Calculated properties

At the r2SCAN+rVV10 level, triclinic ordered Hf0.25Zr0.75O2 (P1, triclinic) (remark: doubtful: it includes the strain energy of another functional's geometry) shows a ΔEf of -3.88 eV/atom.
According to DFT (r2SCAN), ScTi3Co8 (R3m) has a calculated density of 7.528 g/cm³, an average nearest-neighbor distance of 2.456 angstrom, a lattice parameter a of 4.685 angstrom, a unit cell dimension c of 22.98 angstrom and a mean distance d_avg of the 16 nearest atoms from the Ti site of 2.772 angstrom.
According to DFT-PBEsol, orthorhombic-I ZrO2 (Pbca) (+0.8% biaxial strain in the (001) plane) has a hole effective mass (harmonic mean over directions) of 1.819 mₑ, an E_strained − E_unstrained of 1.535 meV atom⁻¹ and a mean biaxial stress (tension positive) of 3.013 GPa.
According to rev-vdW-DF2, monoclinic WOI3 (C2/m, monoclinic) has an atomic volume of 29.6 Å3/atom.